First-principles data

La2MoO6 [I41/acd] by Boltzmann equation in r²SCAN → relative coherence contribution to the lattice thermal conductivity at room temperature (BTE, r2SCAN) 17.79 %, lattice thermal conductivity anisotropy κ_max/κ_min at room temperature (r2SCAN) 1.43, minimum over directions of the r2SCAN lattice thermal conductivity (LTC) at room temperature 2.41 W m-1 K-1, mode-averaged phonon linewidth normalized by frequency at room temperature with the r2SCAN meta-GGA 3.1 %, r2SCAN BTE lattice thermal conductivity at room temperature, averaged over x, y and z 3.10 W m-1 K-1
SrCaLaBiO6 [Pc] by Boltzmann equation in r²SCAN+rVV10 → relative coherence contribution to the lattice thermal conductivity at room temperature (BTE, r2SCAN) 13.75 %, maximum-to-minimum directional phonon thermal conductivity ratio at room temperature from vdW-corrected r²SCAN 1.09, smallest principal value of the lattice thermal conductivity tensor at room temperature from r²SCAN with van der Waals interactions 2.59 W m-1 K-1, mean fractional phonon linewidth ⟨Γ/ω⟩ at room temperature from vdW-corrected r²SCAN 3.2 %, r2SCAN BTE lattice thermal conductivity at room temperature, averaged over x, y and z 2.69 W m-1 K-1
Mg3SiO5 [P63mc] by Boltzmann equation in r²SCAN → relative coherence contribution to the lattice thermal conductivity at room temperature (BTE, r2SCAN) 41.42 %, lattice thermal conductivity anisotropy κ_max/κ_min at room temperature (r2SCAN) 1.26, minimum over directions of the r2SCAN lattice thermal conductivity (LTC) at room temperature 1.73 W m-1 K-1, mode-averaged phonon linewidth normalized by frequency at room temperature with the r2SCAN meta-GGA 6.7 %, r2SCAN BTE lattice thermal conductivity at room temperature, averaged over x, y and z 1.88 W m-1 K-1
In2GeSe [I-42d] by Boltzmann equation in r²SCAN+rVV10 → relative coherence contribution to the lattice thermal conductivity at room temperature (BTE, r2SCAN) 1.69 %, ratio of maximum to minimum directional lattice thermal conductivity at room temperature from the Boltzmann transport equation with the r2SCAN functional 1.06, κ_lat along the lowest-conductivity axis (T = 300 K, BTE, r²SCAN) 6.15 W m-1 K-1, average frequency-normalised phonon linewidth at room temperature (Boltzmann transport, r2SCAN) 1.58 %, r²SCAN+rVV10 κ_l,avg at room temperature 6.38 W m-1 K-1
Zn2TaN3 [Cmc21] by Boltzmann equation in r²SCAN → relative coherence contribution to the lattice thermal conductivity at room temperature (BTE, r2SCAN) 0.81 %, ratio of maximum to minimum directional lattice thermal conductivity at room temperature from the Boltzmann transport equation with the r2SCAN functional 1.17, minimum over directions of the r2SCAN lattice thermal conductivity (LTC) at room temperature 21.4 W m-1 K-1, average frequency-normalised phonon linewidth at room temperature (Boltzmann transport, r2SCAN) 0.82 %, r2SCAN BTE lattice thermal conductivity at room temperature, averaged over x, y and z 22.82 W m-1 K-1
CaTiGeO5 [C2/c] by Boltzmann equation in r²SCAN → relative coherence contribution to the lattice thermal conductivity at room temperature (BTE, r2SCAN) 35.53 %, ratio of maximum to minimum directional lattice thermal conductivity at room temperature from the Boltzmann transport equation with the r2SCAN functional 1.37, κ_lat along the lowest-conductivity axis (T = 300 K, BTE, r²SCAN) 2.19 W m-1 K-1, mode-averaged phonon linewidth normalized by frequency at room temperature with the r2SCAN meta-GGA 6.1 %, r2SCAN BTE lattice thermal conductivity at room temperature, averaged over x, y and z 2.66 W m-1 K-1
CdAs2 [I4122] by Boltzmann equation in r²SCAN → relative coherence contribution to the lattice thermal conductivity at room temperature (BTE, r2SCAN) 2.63 %, ratio of maximum to minimum directional lattice thermal conductivity at room temperature from the Boltzmann transport equation with the r2SCAN functional 1.87, κ_lat along the lowest-conductivity axis (T = 300 K, BTE, r²SCAN) 2.66 W m-1 K-1, average frequency-normalised phonon linewidth at room temperature (Boltzmann transport, r2SCAN) 1.96 %, average lattice thermal conductivity at room temperature (r2SCAN) 3.4 W m-1 K-1
Sr3AlP3 [Cmce] by Boltzmann equation in r²SCAN+rVV10 → relative coherence contribution to the lattice thermal conductivity at room temperature (BTE, r2SCAN) 9.11 %, ratio of maximum to minimum directional lattice thermal conductivity at room temperature from the Boltzmann transport equation with the r2SCAN functional 1.21, κ_lat along the lowest-conductivity axis (T = 300 K, BTE, r²SCAN) 2.39 W m-1 K-1, average frequency-normalised phonon linewidth at room temperature (Boltzmann transport, r2SCAN) 2.06 %, r²SCAN+rVV10 κ_l,avg at room temperature 2.57 W m-1 K-1
Ca2FeTaO6 [P21/m] by Boltzmann equation in r²SCAN → relative coherence contribution to the lattice thermal conductivity at room temperature (BTE, r2SCAN) 15.75 %, average frequency-normalised phonon linewidth at room temperature (Boltzmann transport, r2SCAN) 2.82 %
spinel MgCr2O4 by Boltzmann equation in r²SCAN → relative coherence contribution to the lattice thermal conductivity at room temperature (BTE, r2SCAN) 1.00 %, mode-averaged phonon linewidth normalized by frequency at room temperature with the r2SCAN meta-GGA 0.5 %
La3BiS6 [R-3] by Boltzmann equation in r²SCAN → relative coherence contribution to the lattice thermal conductivity at room temperature (BTE, r2SCAN) 9.37 %, ratio of maximum to minimum directional lattice thermal conductivity at room temperature from the Boltzmann transport equation with the r2SCAN functional 1.12, κ_lat along the lowest-conductivity axis (T = 300 K, BTE, r²SCAN) 2.40 W m-1 K-1, average frequency-normalised phonon linewidth at room temperature (Boltzmann transport, r2SCAN) 2.31 %, r2SCAN BTE lattice thermal conductivity at room temperature, averaged over x, y and z 2.59 W m-1 K-1
YAlGeO5 [Pbam] by Boltzmann equation in r²SCAN → relative coherence contribution to the lattice thermal conductivity at room temperature (BTE, r2SCAN) 5.75 %, ratio of maximum to minimum directional lattice thermal conductivity at room temperature from the Boltzmann transport equation with the r2SCAN functional 1.32, κ_lat along the lowest-conductivity axis (T = 300 K, BTE, r²SCAN) 9.27 W m-1 K-1, mode-averaged phonon linewidth normalized by frequency at room temperature with the r2SCAN meta-GGA 1.2 %, average lattice thermal conductivity at room temperature (r2SCAN) 10.9 W m-1 K-1
ScGeTe4 [Cmc21] by Boltzmann equation in r²SCAN+D4 → relative coherence contribution to the lattice thermal conductivity at room temperature (BTE, r2SCAN) 3.86 %, mean fractional phonon linewidth ⟨Γ/ω⟩ at room temperature from vdW-corrected r²SCAN 2.0 %
LaBiO3 [R3c] by Boltzmann equation in r²SCAN+rVV10 → relative coherence contribution to the lattice thermal conductivity at room temperature (BTE, r2SCAN) 14.90 %, maximum-to-minimum directional phonon thermal conductivity ratio at room temperature from vdW-corrected r²SCAN 1.08, smallest principal value of the lattice thermal conductivity tensor at room temperature from r²SCAN with van der Waals interactions 2.60 W m-1 K-1, mean fractional phonon linewidth ⟨Γ/ω⟩ at room temperature from vdW-corrected r²SCAN 4.3 %, r2SCAN BTE lattice thermal conductivity at room temperature, averaged over x, y and z 2.74 W m-1 K-1
Ca5Ge3O11 [P-1] by Boltzmann equation in r²SCAN → relative coherence contribution to the lattice thermal conductivity at room temperature (BTE, r2SCAN) 33.27 %, ratio of maximum to minimum directional lattice thermal conductivity at room temperature from the Boltzmann transport equation with the r2SCAN functional 1.51, minimum over directions of the r2SCAN lattice thermal conductivity (LTC) at room temperature 1.55 W m-1 K-1, average frequency-normalised phonon linewidth at room temperature (Boltzmann transport, r2SCAN) 3.14 %, r2SCAN BTE lattice thermal conductivity at room temperature, averaged over x, y and z 2.03 W m-1 K-1
CdHfN2 [P3m1] by Boltzmann equation in r²SCAN → relative coherence contribution to the lattice thermal conductivity at room temperature (BTE, r2SCAN) 2.46 %, ratio of maximum to minimum directional lattice thermal conductivity at room temperature from the Boltzmann transport equation with the r2SCAN functional 1.47, κ_lat along the lowest-conductivity axis (T = 300 K, BTE, r²SCAN) 5.70 W m-1 K-1, average frequency-normalised phonon linewidth at room temperature (Boltzmann transport, r2SCAN) 3.04 %, average lattice thermal conductivity at room temperature (r2SCAN) 7.49 W m-1 K-1
Rh2Sn3S3 [R-3] by Boltzmann equation in r²SCAN+rVV10 → relative coherence contribution to the lattice thermal conductivity at room temperature (BTE, r2SCAN) 1.88 %, ratio of maximum to minimum directional lattice thermal conductivity at room temperature from the Boltzmann transport equation with the r2SCAN functional 1.13, κ_lat along the lowest-conductivity axis (T = 300 K, BTE, r²SCAN) 9.56 W m-1 K-1, average frequency-normalised phonon linewidth at room temperature (Boltzmann transport, r2SCAN) 0.64 %, r2SCAN BTE lattice thermal conductivity at room temperature, averaged over x, y and z 9.98 W m-1 K-1
MoTeSe [P-3m1] by Boltzmann equation in r²SCAN+rVV10 → relative coherence contribution to the lattice thermal conductivity at room temperature (BTE, r2SCAN) 0.15 %, average frequency-normalised phonon linewidth at room temperature (Boltzmann transport, r2SCAN) 0.40 %
SrY2Si3O10 [P-1] by Boltzmann equation in r²SCAN → relative coherence contribution to the lattice thermal conductivity at room temperature (BTE, r2SCAN) 14.03 %, ratio of maximum to minimum directional lattice thermal conductivity at room temperature from the Boltzmann transport equation with the r2SCAN functional 1.28, minimum over directions of the r2SCAN lattice thermal conductivity (LTC) at room temperature 2.73 W m-1 K-1, average frequency-normalised phonon linewidth at room temperature (Boltzmann transport, r2SCAN) 1.86 %, r2SCAN BTE lattice thermal conductivity at room temperature, averaged over x, y and z 3.05 W m-1 K-1
Y2Te3 [Fddd] by Boltzmann equation in r²SCAN+rVV10 → relative coherence contribution to the lattice thermal conductivity at room temperature (BTE, r2SCAN) 6.12 %, ratio of maximum to minimum directional lattice thermal conductivity at room temperature from the Boltzmann transport equation with the r2SCAN functional 1.13, κ_lat along the lowest-conductivity axis (T = 300 K, BTE, r²SCAN) 2.76 W m-1 K-1, average frequency-normalised phonon linewidth at room temperature (Boltzmann transport, r2SCAN) 0.98 %, r²SCAN+rVV10 κ_l,avg at room temperature 2.9 W m-1 K-1
Ag2CrO2 [P-3m1] by Boltzmann equation in r²SCAN → relative coherence contribution to the lattice thermal conductivity at room temperature (BTE, r2SCAN) 0.96 %, mode-averaged phonon linewidth normalized by frequency at room temperature with the r2SCAN meta-GGA 2.2 %
CaBi2O6 [P-31m] by Boltzmann equation in r²SCAN → relative coherence contribution to the lattice thermal conductivity at room temperature (BTE, r2SCAN) 3.03 %, ratio of maximum to minimum directional lattice thermal conductivity at room temperature from the Boltzmann transport equation with the r2SCAN functional 2.20, κ_lat along the lowest-conductivity axis (T = 300 K, BTE, r²SCAN) 3.74 W m-1 K-1, average frequency-normalised phonon linewidth at room temperature (Boltzmann transport, r2SCAN) 1.51 %, average lattice thermal conductivity at room temperature (r2SCAN) 6.74 W m-1 K-1
K4CdAs2 [R-3m] by Boltzmann equation in r²SCAN → relative coherence contribution to the lattice thermal conductivity at room temperature (BTE, r2SCAN) 10.51 %, ratio of maximum to minimum directional lattice thermal conductivity at room temperature from the Boltzmann transport equation with the r2SCAN functional 1.15, κ_lat along the lowest-conductivity axis (T = 300 K, BTE, r²SCAN) 1.00 W m-1 K-1, average frequency-normalised phonon linewidth at room temperature (Boltzmann transport, r2SCAN) 3.89 %, average lattice thermal conductivity at room temperature (r2SCAN) 1.1 W m-1 K-1
La3AlTe6 [Cmc21] by Boltzmann equation in r²SCAN+rVV10 → relative coherence contribution to the lattice thermal conductivity at room temperature (BTE, r2SCAN) 7.62 %, maximum-to-minimum directional phonon thermal conductivity ratio at room temperature from vdW-corrected r²SCAN 1.22, smallest principal value of the lattice thermal conductivity tensor at room temperature from r²SCAN with van der Waals interactions 1.36 W m-1 K-1, mean fractional phonon linewidth ⟨Γ/ω⟩ at room temperature from vdW-corrected r²SCAN 1.2 %, r2SCAN BTE lattice thermal conductivity at room temperature, averaged over x, y and z 1.52 W m-1 K-1
Sc2TeSe2 [Immm] by Boltzmann equation in r²SCAN → relative coherence contribution to the lattice thermal conductivity at room temperature (BTE, r2SCAN) 2.11 %, ratio of maximum to minimum directional lattice thermal conductivity at room temperature from the Boltzmann transport equation with the r2SCAN functional 1.62, κ_lat along the lowest-conductivity axis (T = 300 K, BTE, r²SCAN) 4.44 W m-1 K-1, mode-averaged phonon linewidth normalized by frequency at room temperature with the r2SCAN meta-GGA 2.1 %, r2SCAN BTE lattice thermal conductivity at room temperature, averaged over x, y and z 6.10 W m-1 K-1
Ca2V2O7 [P-1] by Boltzmann equation in r²SCAN → relative coherence contribution to the lattice thermal conductivity at room temperature (BTE, r2SCAN) 23.17 %, ratio of maximum to minimum directional lattice thermal conductivity at room temperature from the Boltzmann transport equation with the r2SCAN functional 1.58, κ_lat along the lowest-conductivity axis (T = 300 K, BTE, r²SCAN) 2.01 W m-1 K-1, average frequency-normalised phonon linewidth at room temperature (Boltzmann transport, r2SCAN) 3.34 %, average lattice thermal conductivity at room temperature (r2SCAN) 2.46 W m-1 K-1
Cu2ZnIn2S5 [Cm] by Boltzmann equation in r²SCAN → relative coherence contribution to the lattice thermal conductivity at room temperature (BTE, r2SCAN) 1.65 %, ratio of maximum to minimum directional lattice thermal conductivity at room temperature from the Boltzmann transport equation with the r2SCAN functional 1.12, κ_lat along the lowest-conductivity axis (T = 300 K, BTE, r²SCAN) 7.78 W m-1 K-1, average frequency-normalised phonon linewidth at room temperature (Boltzmann transport, r2SCAN) 2.14 %, average lattice thermal conductivity at room temperature (r2SCAN) 8.2 W m-1 K-1
CuIn3Sb2Te2 [P-4m2] by Boltzmann equation in r²SCAN+rVV10 → relative coherence contribution to the lattice thermal conductivity at room temperature (BTE, r2SCAN) 1.06 %, ratio of maximum to minimum directional lattice thermal conductivity at room temperature from the Boltzmann transport equation with the r2SCAN functional 1.30, κ_lat along the lowest-conductivity axis (T = 300 K, BTE, r²SCAN) 5.88 W m-1 K-1, mean fractional phonon linewidth ⟨Γ/ω⟩ at room temperature from vdW-corrected r²SCAN 1.3 %, r2SCAN BTE lattice thermal conductivity at room temperature, averaged over x, y and z 7.04 W m-1 K-1
Zn2Sn2SbP3 [C2] by Boltzmann equation in r²SCAN+rVV10 → relative coherence contribution to the lattice thermal conductivity at room temperature (BTE, r2SCAN) 0.32 %, ratio of maximum to minimum directional lattice thermal conductivity at room temperature from the Boltzmann transport equation with the r2SCAN functional 1.15, κ_lat along the lowest-conductivity axis (T = 300 K, BTE, r²SCAN) 17.34 W m-1 K-1, mean fractional phonon linewidth ⟨Γ/ω⟩ at room temperature from vdW-corrected r²SCAN 0.5 %, r2SCAN BTE lattice thermal conductivity at room temperature, averaged over x, y and z 18.29 W m-1 K-1
Nd2PbO [P4/nmm] by Boltzmann equation in r²SCAN → relative coherence contribution to the lattice thermal conductivity at room temperature (BTE, r2SCAN) 0.99 %, average frequency-normalised phonon linewidth at room temperature (Boltzmann transport, r2SCAN) 0.59 %
Cu2ZnSiSe4 [Pmn21] by Boltzmann equation in r²SCAN → relative coherence contribution to the lattice thermal conductivity at room temperature (BTE, r2SCAN) 3.00 %, ratio of maximum to minimum directional lattice thermal conductivity at room temperature from the Boltzmann transport equation with the r2SCAN functional 1.25, κ_lat along the lowest-conductivity axis (T = 300 K, BTE, r²SCAN) 4.36 W m-1 K-1, average frequency-normalised phonon linewidth at room temperature (Boltzmann transport, r2SCAN) 2.10 %, average lattice thermal conductivity at room temperature (r2SCAN) 4.93 W m-1 K-1
ordered SrSe0.5S0.5 [R-3m] by Boltzmann equation in r²SCAN → relative coherence contribution to the lattice thermal conductivity at room temperature (BTE, r2SCAN) 1.05 %, ratio of maximum to minimum directional lattice thermal conductivity at room temperature from the Boltzmann transport equation with the r2SCAN functional 1.03, κ_lat along the lowest-conductivity axis (T = 300 K, BTE, r²SCAN) 7.10 W m-1 K-1, average frequency-normalised phonon linewidth at room temperature (Boltzmann transport, r2SCAN) 1.04 %, r2SCAN BTE lattice thermal conductivity at room temperature, averaged over x, y and z 7.16 W m-1 K-1